{"formula": "rhombohedral Ca2Pd3Cu", "sg": "R-3m, no. 166", "case": "(10-11) surface", "xc": "r²SCAN", "workfunction [eV]": 2.89}
{"formula": "orthorhombic LaSnGe", "sg": "Cmcm, no. 63", "case": "(0 2 1) surface", "xc": "r²SCAN", "workfunction [eV]": 3.65}
{"formula": "trigonal Mg4Sb2O9", "sg": "P-3c1, no. 165", "xc": "DD-RSH-CAM with spin-orbit coupling", "calculated band-gap energy [eV]": 6.64}
{"formula": "Sc11Ir4In9", "sg": "Cmmm", "xc": "r²SCAN+rVV10", "E_form [eV per atom]": -0.76}
{"formula": "cubic barium calcium tungstate", "sg": "Fm-3m, no. 225", "case": "(2 1 0) surface", "xc": "r²SCAN", "surface energy γ [J m-2]": 1.18}
{"formula": "triclinic sodium stannite", "sg": "P-1, no. 2", "case": "(0 1 1) surface", "xc": "r²SCAN+rVV10", "ionization potential [eV]": 3.92}
{"formula": "anti-Ruddlesden-Popper Ca4Sb2O", "case": "(0 0 1) surface, sites: 1", "xc": "the study of adsorption in the RPA (on RPBE's orbitals and r²SCAN+rVV10's structures)", "hydrogen adsorption energy in the random phase approximation [eV]": 1.44}
{"formula": "triclinic Ag4GaIr3(SO4)8", "sg": "P-1, no. 2", "xc": "r²SCANh", "atomic volume [Å^3/atom]": 12.5}